Calculated properties

## tungsten disilicide (I4/mmm), Si_W center
RPBE + dilute-defect thermodynamics with r2SCAN vibrations results
remark: not checked against measurements; may not be converged with the cell's size
log10 of the equilibrium concentration per lattice site at 400 °C (stoichiometric crystal): -24.3
log10 of the equilibrium concentration per lattice site at 400 °C (0.2 at.% excess Si): -9.2
log10 of the equilibrium concentration per lattice site at 400 °C (0.2 at.% excess W): -52.3